clean Mo(110) compared with amorphous SiO2 with an OH density of 4.1 nm⁻², initial uptake of bis(tert-butylimido)bis(dimethylamido)molybdenum after the inhibitor butanal (100 Pa; a full layer wherever it stays), precursor at 10 Pa by transition-state theory on rev-vdW-DF2//r2SCAN+rVV10 (no better than guessing on published processes) (remark: this method missed its lab check on sticking probabilities; first steps on ideal surfaces, not a film's selectivity; one patch of a glass that a learned potential made; the slab has a lower form; this approach missed its lab check on selectivity; uptake on Mo(110) may be too low; uptake on SiO2 may be too high) -> log10 of the uptake rate ratio of Mo(110) to SiO2 at 150 °C -67.2, log10 of the uptake rate ratio of Mo(110) to SiO2 at 250 °C -56.5, log10 of the uptake rate ratio of Mo(110) to SiO2 at 350 °C -49.3
bare W(110), ordered monolayer of the thiol C12H10S (R-SH → RS* + ½ H2, R = biphenyl-4-yl), 4.72 molecules per nm², 2 per cell by optB88-vdW on rev-vdW-DF2 geometries (remark: this kind of calculation missed its lab check; such changes were mostly too negative; noisy by about 0.05 eV) -> coating-induced work function change -1.89 eV
C2H4 adsorbed on the Si-terminated TaSi2(10-12) surface by optB88-vdW//rev-vdW-DF2 (remark: the same calculation in rev-vdW-DF2 missed its lab check) -> adsorption energy (negative values indicate binding) -1.00 eV, formation energy relative to CH4(g) and H2(g) 1.31 eV
Rh on Zr's site in amorphous ZrB2, mean over sites by DFT-r2SCAN (remark: a learned potential made the glass) -> Bader effective charge of Rh, positive for electron loss -0.38 e, Bader atomic volume of Rh 17.4 Å³, Rh magnetic moment 0.0 μ_B, minimum interatomic distance to Rh 2.19 Å
the reaction TaF3* → TaF2* + F* on N-terminated ε-TaN(10-11) by harmonic transition-state theory on r2SCAN+rVV10//rev-vdW-DF2 (remark: the same calculation in rev-vdW-DF2 missed its lab check on barriers) -> lg(k_fwd/s⁻¹) at 200 °C 8.3, lg(k_fwd/s⁻¹) at 300 °C 9.1, lg(k_fwd/s⁻¹) at 400 °C 9.6, log10(k_rev/s⁻¹) at 300 °C, per site at unit coverages 4.8, log10 of the reactive uptake coefficient per gas-surface collision at T = 300 °C 0.0
low-cristobalite SiO2 (101) facet terminated by single silanols at 4.9/nm², C atom (in C5MoO5; bonded to O and Mo; C-O 1.15 Å, C-Mo 1.96 Å) of the adsorbed product of the step Mo(CO)6 → Mo(CO)5* + CO, coverage 0.61 per nm² by r2SCAN ΔSCF on r2SCAN+rVV10 geometries (remark: its lab check passed, but had no case like this; the product may have lower forms) -> binding energy Eb of the carbon 1s level with respect to the vacuum level of the surface without adsorbates (calibrated to one measured line) 291.80 eV
wet-etch step in which HF in water breaks the Si-O bond of the SiO2 cluster model Si(OSiH3)2(OH)-OSiH3, 3 further explicit waters, etchant at 1 mol/L, associative path by ωB97M-V/C-PCM//B3LYP-D4 (remark: this method missed its lab check) -> reactant-complex free energy at 25 °C, referenced to the free reactants 35.0 kJ mol⁻¹, ΔG‡(TS1) relative to separated reactants (Si–F formation + 2 H transfers, 25 °C) 67.3 kJ mol⁻¹, G_rel of the 1st intermediate (adduct, T = 25 °C, referenced to separated reactants) 58.2 kJ mol⁻¹, Gibbs free energy change from the separated reactants to the second intermediate, an adduct, at 25 °C 45.2 kJ mol⁻¹, ΔG of the product complex vs. separated reactants (25 °C) 21.7 kJ mol⁻¹
(110) SrO/BaO superlattice in the rock-salt structure, 2 and 1 cation planes in turn, stress-free, space group Immm, pseudocubic axes a ≤ b, single domain at 0 K and fixed strain by DFT (LDA) (remark: not checked against measurements) -> mean zero-frequency dielectric permittivity ε(0) 36.3, static dielectric constant perpendicular to the layers 27.9, static relative permittivity along the a axis 37.7, static permittivity in the b direction 37.7, c-axis static dielectric constant 33.6